Calculated properties

Calculations on Ag5CuSn2 in P21/m with PBEsol yield an a of 7.751 Å, a b lattice parameter of 4.682 Å, a c of 7.793 Å, a D$_{calc}$ of 9.980 g cm⁻³, a mean distance to the closest neighbouring atom of 2.846 Å and an angle between the a and c axes of the conventional cell of 98.55 degrees.
With r2SCAN, we obtain for Ba1 O2 Se1 Zr1 in P4/mmm, #123 (at 2.5 gigapascals) a lowest optical phonon frequency at Γ (imaginary shown as negative) of -120.2 cm⁻¹.
Experiment gives Li1 Pb1 (ζ) a formation enthalpy of -61.2 kJ/mol, or -0.317 eV/atom. Calculations on Li1 Pb1 in P$\bar{6}$m2, #187 with PET-MAD-S 1.6 (machine-learned potential) yield a ΔH$_f$ of -0.3 eV atom⁻¹.
With PBE, we obtain for Ti3Si3N8 in P-6 a lowest optical phonon frequency at Γ (imaginary shown as negative) of 125.2 cm⁻¹, a mean clamped-ion dielectric constant of 6.479, a n$_{avg}$ (long-wavelength limit, mean over directions) of 2.545 and an extraordinary minus ordinary refractive index of 0.033.